DFT results

formula & space group & system & functional & remark & ΔHf (EF = E_VBM + Eg/2) [eV] \\
\hline
Zn4CdSe5 & I-4m2 & lithium incorporated on the cadmium sublattice (LiCd), under the most favorable growth conditions for the defect & r2SCAN with HSE06 band edges & further charges may be stable & -0.08 \\
Zn3O(SO4)2 & P21/m & interstitial H, in the growth that favours it most & r2SCAN with HSE06 band edges & - & 1.06 \\
SiAs4Se8 & F-43m & hydrogen at an interstitial site (H_i), under the most favorable growth conditions for the defect & r2SCAN+rVV10 with HSE06 band edges & - & 1.18 \\
HfScCuS4 & Imma & hydrogen at an interstitial site (H_i), under the most favorable growth conditions for the defect & r2SCAN with HSE06 band edges & - & 1.27 \\